Simulation summary

Ag2BeSiTe4 in No. 82; AMSET without the carriers' screening of phonons (r²SCAN's bands fitted to HSE06's, with spin-orbit coupling); POP share of the total hole scattering rate at 300 K (pure crystal) 94 %; ratio of the maximum p-type power factor along the best axis to the worst-axis power factor at the same carrier concentration (AMSET, 300 K) 1.7; AMSET best-axis power factor S²σ at optimal hole doping at 300 K 9.0 μW/(cm K²); p-type conductivity at p = 10¹⁹ cm⁻³ and 300 K (AMSET) 157 S/cm; μ<sub>p</sub> from AMSET at 300 K and 10¹⁹ holes/cm³ 98 cm² V⁻¹ s⁻¹
ilmenite-type VCuO<sub>3</sub> in R-3; AMSET without the carriers' screening of phonons (r²SCAN's bands fitted to HSE06's, with spin-orbit coupling); POP share of the total hole scattering rate at 300 K (pure crystal) 72 %; ratio of the maximum p-type power factor along the best axis to the worst-axis power factor at the same carrier concentration (AMSET, 300 K) 1.3; AMSET best-axis power factor S²σ at optimal hole doping at 300 K 11.2 μW/(cm K²); p-type conductivity at p = 10¹⁹ cm⁻³ and 300 K (AMSET) 4 S/cm; μ<sub>p</sub> from AMSET at 300 K and 10¹⁹ holes/cm³ 3 cm² V⁻¹ s⁻¹
rhombohedral In<sub>2</sub>MgN<sub>2</sub> in R-3m; AMSET without the carriers' screening of phonons (r²SCAN's bands fitted to HSE06's, with spin-orbit coupling); POP share of the total hole scattering rate at 300 K (pure crystal) 60 %; ratio of the maximum p-type power factor along the best axis to the worst-axis power factor at the same carrier concentration (AMSET, 300 K) 15.8; AMSET best-axis power factor S²σ at optimal hole doping at 300 K 61.6 μW/(cm K²); p-type conductivity at p = 10¹⁹ cm⁻³ and 300 K (AMSET) 89 S/cm; μ<sub>p</sub> from AMSET at 300 K and 10¹⁹ holes/cm³ 56 cm² V⁻¹ s⁻¹
chalcopyrite GaAgTe<sub>2</sub>; AMSET without the carriers' screening of phonons (r²SCAN's bands fitted to HSE06's, with spin-orbit coupling); POP share of the total hole scattering rate at 300 K (pure crystal) 95 %; ratio of the maximum p-type power factor along the best axis to the worst-axis power factor at the same carrier concentration (AMSET, 300 K) 1.3; AMSET best-axis power factor S²σ at optimal hole doping at 300 K 11.3 μW/(cm K²); p-type conductivity at p = 10¹⁹ cm⁻³ and 300 K (AMSET) 145 S/cm; μ<sub>p</sub> from AMSET at 300 K and 10¹⁹ holes/cm³ 91 cm² V⁻¹ s⁻¹